Simulation summary

Task: estimate the DFT-r2SCAN result for orthorhombic AsAuY₂ in #63.
Answer: DOS at the Fermi level (SOC included) 0.39 per eV per atom

Q: What does r²SCAN+rVV10 give for NpSbTe4 in C2/m?
A: The DOS at the Fermi level (SOC included) is 0.49 per eV per atom.

Task: estimate the DFT-r2SCAN result for orthorhombic Ag₃F₈Sn in #21.
Answer: DOS at the Fermi level (SOC included) 0.44 per eV per atom

Task: estimate the DFT-r2SCAN result for tetragonal Fe₂Nb₂Ta₃ in #139.
Answer: DOS at the Fermi level (SOC included) 0.65 per eV per atom and atomization energy per atom with SOC 6.37 eV/atom

Q: What does DFT-r2SCAN give for monoclinic Ga₃Pt₇ in #12?
A: The DOS at the Fermi level (SOC included) is 0.37 per eV per atom.

Q: What does DFT-r2SCAN give for monoclinic C₃Hf₄Nb₂P₃ in #15?
A: The DOS at the Fermi level (SOC included) is 0.27 per eV per atom and the atomization energy per atom with SOC is 6.95 eV/atom.

Task: estimate the DFT-r2SCAN result for tetragonal AlV₂W in #123.
Answer: DOS at the Fermi level (SOC included) 0.70 per eV per atom and atomization energy per atom with SOC 5.29 eV/atom

Q: What does DFT-r2SCAN give for PdPt5P in P4/mmm?
A: The DOS at the Fermi level (SOC included) is 0.71 per eV per atom.